rev-vdW-DF2 predicts that the band of the rock of CH3 bonded to N (mixed with the rock of CH3 bonded to C; the lower in wavenumber of 2 such; 6 modes per cell) at the reacting site after the step N-H* + Hf(NEtMe)4 → N-Hf(NEtMe)3* + HNEtMe on Si(100)-(2×1) with 0.5 ML NH2 and 0.5 ML H (one of each on every dimer, NH2 all on one side of the row) (computational cell 1.2 nm² in area) (remark: the product may have lower forms) has a harmonic wavenumber (intensity-weighted mean) of 1080 cm-1. r2SCAN+rVV10 gives the band of the Si-O stretch of OH bonded to Si (mixed with the bend of OH bonded to Si; motion of the slab's own bonds; one mode per cell) at the reacting site after the step O-HfCl3* + H → O-HfCl2* + HCl (earlier: HfCl4 binds at O-H and loses Cl as HCl) on OH-terminated α-cristobalite SiO2(101) with 4.9 single Si-OH groups per nm² (computational cell 1.6 nm² in area) (remark: such values missed their lab check in r2SCAN+rVV10; the product may have lower forms; less sure, as it couples to atoms that were held) a harmonic wavenumber of 885 cm-1 and a harmonic wavenumber with D in place of H of 897 cm-1. rev-vdW-DF2 gives the band of the skeletal bend at CH bonded to two C (the 2nd highest in wavenumber of 3 such; one mode per cell) at the reacting site after the step N-H* + SiPh(OMe)3 → N-SiPh(OMe)2* + MeOH on β-Si3N4(0001) with 6.0 NH2/nm² and 6.0 NH/nm² (computational cell 1.5 nm² in area) (remark: such values missed their lab check in r2SCAN+rVV10; the product may have lower forms) a harmonic wavenumber of 614 cm-1. r2SCAN+rVV10 predicts that the band of the bend of OH bonded to Hf and Mo (the higher in wavenumber of 2 such; one mode per cell) at the reacting site after the step O-MoF5* + H2O → O-MoF4(OH)* + HF (earlier: MoF6 binds at O-H and loses F as HF) on hydroxyl-terminated monoclinic HfO2(-111) with 2.3 terminal and 2.3 bridged OH per nm² (computational cell 1.3 nm² in area) (remark: such values missed their lab check in r2SCAN+rVV10; other bonds also changed, which the equation doesn't show; the product may have lower forms) has a harmonic wavenumber of 956 cm-1 and a harmonic wavenumber with D in place of H of 745 cm-1. rev-vdW-DF2 gives the band of the antisymmetric deformation of GeH3 bonded to Ge (2 modes per cell) at the reacting site after the step GeH4(g) → GeH3* + H* (at the two atoms of one dimer (bare Ge and bare Ge)) on clean Ge(001)-2×1 (2.6 nm² cell) (remark: the product may have lower forms) a harmonic wavenumber (intensity-weighted mean) of 846 cm-1.